Simulation summary

| compound | space group | method | remark | computed band gap (including any spin-orbit correction) minus the self-trapped hole level depth [eV] |
|---|---|---|---|---|
| CsDyZnO3 | Cmcm | derived from HSE06, and from the study of self-trapping (r2SCAN, with the carrier's self-interaction removed), with any spin-orbit correction | 4f levels left out | 2.50 |
| orthorhombic CaTiO3 | Pnma | derived from HSE06, and from the study of self-trapping (r2SCAN, with the carrier's self-interaction removed), with any spin-orbit correction | - | 2.55 |
| ZrSnO4 | P2/c | derived from HSE06, and from the study of self-trapping (r2SCAN, with the carrier's self-interaction removed), with any spin-orbit correction | - | 3.33 |
| nordenskiöldine (CaSn(BO3)2) | - | derived from HSE06, and from the study of self-trapping (r2SCAN, with the carrier's self-interaction removed), with any spin-orbit correction | - | 3.91 |
| defect chalcopyrite CdAl2S4 | I-4 | derived from HSE06, and from the study of self-trapping (r2SCAN, with the carrier's self-interaction removed), with any spin-orbit correction | - | 2.58 |
| davemaoite (CaSiO3) | Pm-3m | derived from HSE06, and from the study of self-trapping (r2SCAN, with the carrier's self-interaction removed), with any spin-orbit correction | - | 4.57 |
| Sc2(SeO3)3 | P63/m | derived from HSE06, and from the study of self-trapping (r2SCAN, with the carrier's self-interaction removed), with any spin-orbit correction | - | 3.57 |
| cubic BaZrO3 | Pm-3m | derived from HSE06, and from the study of self-trapping (r2SCAN, with the carrier's self-interaction removed), with any spin-orbit correction | - | 3.34 |
| (C6H13N2)(H2AsO4)·H2O | P-1 | derived from HSE06, and from the study of self-trapping (r2SCAN+rVV10, with the carrier's self-interaction removed), with any spin-orbit correction | - | 2.91 |
| TlF3 | Pnma | derived from HSE06, and from the study of self-trapping (r2SCAN, with the carrier's self-interaction removed), with any spin-orbit correction | - | 0.35 |
| thortveitite-type Zn2V2O7 | - | derived from HSE06, and from the study of self-trapping (r2SCAN+rVV10, with the carrier's self-interaction removed), with any spin-orbit correction | - | 1.97 |
| Na2In2SiS6 | Cc | derived from HSE06, and from the study of self-trapping (r2SCAN+rVV10, with the carrier's self-interaction removed), with any spin-orbit correction | - | 1.96 |
| orthorhombic BeSiN2 | - | derived from HSE06, and from the study of self-trapping (r2SCAN, with the carrier's self-interaction removed), with any spin-orbit correction | - | 5.20 |
| MgSn2O5 | Cmcm | derived from HSE06, and from the study of self-trapping (r2SCAN, with the carrier's self-interaction removed), with any spin-orbit correction | - | 1.51 |
| Zr3SnO8 | P2 | derived from HSE06, and from the study of self-trapping (r2SCAN, with the carrier's self-interaction removed), with any spin-orbit correction | - | 3.26 |
| BaCa2I6 | P-31m | derived from HSE06, and from the study of self-trapping (r2SCAN+rVV10, with the carrier's self-interaction removed), with any spin-orbit correction | - | 2.85 |